DFT results

β-Ga2O3 [C2/m], Ca on Ga's site next to a vacancy of O, charge +2, spin 1/2, on the Ga site with 4 O at a mean 1.84 Å and the O site with 3 Ga at a mean 1.91 Å, about C1 symmetry, nucleus: Ga with 6 O at 1.92 to 2.08 Å, 2.06 Å from the atom with the most spin by HSE06 (remark: the isotropic part lacks core polarization) → ⁶⁹Ga A-tensor eigenvalue of least magnitude -47.5 MHz, ⁶⁹Ga principal hyperfine coupling constant (second largest in magnitude) -47.9 MHz, largest-magnitude principal value of the ⁶⁹Ga hyperfine tensor -48.5 MHz
wurtzite GaN [P63mc], Mn on Ga's site next to interstitial H, charge +1, spin 2, about Cs symmetry, nucleus: Ga with 4 N at 1.94 to 1.97 Å, 3.34 Å from the atom with the most spin, mean of 2 alike by HSE06 (remark: the isotropic part lacks core polarization) → ⁶⁹Ga A-tensor eigenvalue of least magnitude 19.9 MHz, ⁶⁹Ga principal hyperfine coupling constant (second largest in magnitude) 20.0 MHz, largest-magnitude principal value of the ⁶⁹Ga hyperfine tensor 23.5 MHz
GaAs, S-for-As substitution complexed with a missing Ga atom, charge 0, spin 1, about Cs symmetry, nucleus: Ga with 4 As at 2.46 to 2.48 Å, 4.5 Å from the atom with the most spin, mean of 2 alike by HSE06 (remark: the ground state is unsure; the isotropic part lacks core polarization) → ⁶⁹Ga A-tensor eigenvalue of least magnitude 9.64 MHz, ⁶⁹Ga principal hyperfine coupling constant (second largest in magnitude) 10.7 MHz, largest-magnitude principal value of the ⁶⁹Ga hyperfine tensor 25.3 MHz
MgO, Ga-for-Mg substitution complexed with a Ga-for-Mg substitution, charge +1, spin 1/2, about C2v symmetry, nucleus: Ga with 6 O at 2.03 to 2.04 Å, part of the defect, 3.07 Å from the atom with the most spin by HSE06 (remark: this charge is never the stable one; the isotropic part lacks core polarization) → ⁶⁹Ga A-tensor eigenvalue of least magnitude 115 MHz, ⁶⁹Ga principal hyperfine coupling constant (second largest in magnitude) 115 MHz, largest-magnitude principal value of the ⁶⁹Ga hyperfine tensor 115 MHz
4H-SiC [P63mc], B on Si's site next to Ga on Si's site, 4H polytype, charge -1, spin 1/2, on the hexagonal site of Si and the hexagonal site of Si, about C1 symmetry, nucleus: Ga with 4 C at 1.98 to 2.15 Å, part of the defect, 2.15 Å from the atom with the most spin by HSE06 (remark: the isotropic part lacks core polarization) → ⁶⁹Ga A-tensor eigenvalue of least magnitude -46.1 MHz, ⁶⁹Ga principal hyperfine coupling constant (second largest in magnitude) -170 MHz, largest-magnitude principal value of the ⁶⁹Ga hyperfine tensor -170 MHz
AlN, Ga-for-Al substitution complexed with a Li-for-Al substitution, charge +1, spin 3/2, about Cs symmetry, nucleus: Ga with 4 N at 1.92 to 1.96 Å, part of the defect, 3.8 Å from the atom with the most spin by HSE06 (remark: the isotropic part lacks core polarization) → ⁶⁹Ga A-tensor eigenvalue of least magnitude -29.3 MHz, ⁶⁹Ga principal hyperfine coupling constant (second largest in magnitude) -33.7 MHz, largest-magnitude principal value of the ⁶⁹Ga hyperfine tensor -34.0 MHz
InGaZnO4 [P2/m], Zn-on-Ga antisite defect complexed with a missing O atom, Ga and Zn ordered in rows, charge 0, spin 1/2, on the O site with 2 Ga and 2 Zn at a mean 1.99 Å, about Cs symmetry, nucleus: Ga with 5 O at 1.86 to 2.17 Å, 3.35 Å from the atom with the most spin, mean of 2 alike by HSE06 (remark: this charge is never the stable one; the isotropic part lacks core polarization) → ⁶⁹Ga A-tensor eigenvalue of least magnitude 29.1 MHz, ⁶⁹Ga principal hyperfine coupling constant (second largest in magnitude) 29.2 MHz, largest-magnitude principal value of the ⁶⁹Ga hyperfine tensor 31.6 MHz
C [Fd-3m], Ga on C's site, charge 0, spin 1/2, about C3v symmetry, nucleus: Ga with 4 C at 1.78 to 1.86 Å, part of the defect, 1.86 Å from the atom with the most spin by HSE06 (remark: the isotropic part lacks core polarization) → ⁶⁹Ga A-tensor eigenvalue of least magnitude -0.43 MHz, ⁶⁹Ga principal hyperfine coupling constant (second largest in magnitude) -232 MHz, largest-magnitude principal value of the ⁶⁹Ga hyperfine tensor -232 MHz